DFT results

crystal & space group & method & result \\
\hline
CrRu$_3$V$_4$ & No. 47 & DFT-r2SCAN & avg. Bader charge (V) 0.96 e; avg. Bader charge (Cr) -0.15 e; avg. Bader charge (Ru) -1.23 e \\
AgHfSc & No. 12 & DFT-r2SCAN & avg. Bader charge (Sc) 1.38 e; avg. Bader charge (Hf) -0.28 e; avg. Bader charge (Ag) -1.10 e \\
S$_3$SeSn$_2$ & No. 31 & r²SCAN+rVV10 & avg. Bader charge (Sn) 1.61 e; avg. Bader charge (Se) -0.67 e; avg. Bader charge (S) -0.85 e \\
GaPSe$_4$ & No. 15 & r²SCAN+rVV10 & avg. Bader charge (Ga) 1.10 e; avg. Bader charge (P) 0.51 e; avg. Bader charge (Se) -0.40 e \\
CuRhTi & No. 62 & DFT-r2SCAN & avg. Bader charge (Ti) 1.47 e; avg. Bader charge (Rh) -1.20 e; avg. Bader charge (Cu) -0.27 e \\
PdSi$_2$SnSr & No. 107 & DFT-r2SCAN & avg. Bader charge (Sr) 1.40 e; avg. Bader charge (Pd) -1.04 e; avg. Bader charge (Sn) -0.21 e; avg. Bader charge (Si) -0.07 e \\
Ni$_2$PtS$_6$ & No. 12 & r²SCAN+rVV10 & avg. Bader charge (Ni) 0.75 e; avg. Bader charge (Pt) 0.54 e; avg. Bader charge (S) -0.34 e \\
LaMg5 & Cmmm & DFT-r2SCAN & avg. Bader charge (La) 0.58 e; avg. Bader charge (Mg) -0.12 e \\
SrLuCuSeS2 & Cmcm & DFT-r2SCAN & avg. Bader charge (Sr) 1.55 e; avg. Bader charge (Lu) 1.95 e; avg. Bader charge (Cu) 0.34 e; avg. Bader charge (Se) -1.21 e; avg. Bader charge (S) -1.31 e \\
Mg17IrAl11 & Cm & DFT-r2SCAN & avg. Bader charge (Mg) 1.41 e; avg. Bader charge (Ir) -5.27 e; avg. Bader charge (Al) -1.70 e \\
NiO$_6$RhSr$_3$ & No. 167 & r²SCAN+U & avg. Bader charge (Sr) 1.59 e; avg. Bader charge (Ni) 1.24 e; avg. Bader charge (Rh) 1.49 e; avg. Bader charge (O) -1.25 e \\
C$_{30}$H$_{26}$MnN$_4$O$_4$S$_2$ & No. 2 & r²SCAN+rVV10 & avg. Bader charge (N) -1.41 e; avg. Bader charge (H) 0.10 e; avg. Bader charge (Mn) 1.59 e; avg. Bader charge (C) 0.20 e; avg. Bader charge (O) -1.22 e; avg. Bader charge (S) 0.19 e \\